- hafnon (hafnium(IV) silicate), substitutional Ni impurity at the Hf site, charge 0, spin 1, about C1 symmetry, nucleus: O with 1 Si at 1.61 Å, 1 Ni at 2.05 Å and 1 Hf at 2.21 Å, 2.05 Å from the atom with the most spin: r2SCAN on HSE06 geometries ¹⁷O quadrupole coupling constant 3.16 MHz, N↑ − N↓ in the atom's Voronoi cell 0.039 electrons
- alpha-Al2O3 (R-3c), Hf on Al's site next to a vacancy of Al, charge +2, spin 2, about C1 symmetry, nucleus: O with 3 Al at 1.88 to 1.97 Å, with the most spin: r2SCAN on HSE06 geometries (remark: the ground state is unsure) ¹⁷O quadrupole coupling constant -12.0 MHz, N↑ − N↓ in the atom's Voronoi cell 0.753 electrons
- m-hafnium(IV) oxide, pair made of a substitutional Sc impurity at the Hf site and a substitutional Y impurity at the Hf site, charge -1, spin 1/2, about C1 symmetry, nucleus: O with 3 Hf at 2.04 to 2.18 Å, 2.7 Å from the atom with the most spin: PBEsol on HSE06 geometries (remark: this charge is never the stable one; the sign means little, as η is near 1) ¹⁷O quadrupole coupling constant -1.41 MHz